CaHBr (001) with a ZnCl₂ (100) overlayer, fit 2 | r²SCAN+rVV10 | interfacial work of separation: 0.208 J/m2 | minimum interfacial distance: 3.45 angstrom | interfacial dipole: -0.00724 eV
TaSb₂ (201̄)/GeAsSe (001) | r²SCAN+rVV10 with HSE06 band edges (remark: this method failed a lab check: a barrier's change between two metals on one substrate) | electron Schottky barrier: 1.05 eV | hole Schottky barrier: 1.23 eV